We ran r2SCAN+SOC on the (110) orthorhombic Ta<sub>2</sub>W surface (space group Cmcm) (9.4 Å film) (remark: doubtful: it includes the strain energy of another functional's geometry) and found that its surface energy γ is 3.35 J/m^2.
We ran DFT-PBEsol on the (110) cubic IrRhZnGa surface (space group F-43m) (6.3 Å film) and found that its surface energy γ is 2.02 J/m^2.
When the (11-20) hexagonal Ta<sub>2</sub>MoCrN<sub>4</sub> surface (space group P-6m2) (4.2 Å film) is calculated with DFT-r2SCAN, the surface energy γ is 2.52 J/m^2.
We ran EAM (force field) on the (0001) rhombohedral AgCu<sub>8</sub> surface (space group R-3) (18.8 Å film) and found that its surface energy γ is 1.30 J/m^2.
We ran DFT-PBEsol on the (100) orthorhombic Ca<sub>2</sub>LaIr surface (space group Pnma) (11.3 Å film) and found that its surface energy γ is 0.92 J/m^2.
We ran DFT-PBEsol on the (001) orthorhombic EuIrSn<sub>2</sub> surface (space group Cmcm) (15.0 Å film) and found that its surface energy γ is 1.09 J/m^2.
We ran HSEsol on the (100) tetragonal SrCuNiP<sub>2</sub> surface (space group I-4m2) (6.0 Å film) (remark: doubtful: it includes the strain energy of another functional's geometry) and found that its surface energy γ is 1.23 J/m^2.
We ran MACE-MPA-0 (machine-learned potential) on the (11-20) rhombohedral PdNi<sub>6</sub> surface (space group R-3m) (6.3 Å film) and found that its surface energy γ is 2.38 J/m^2.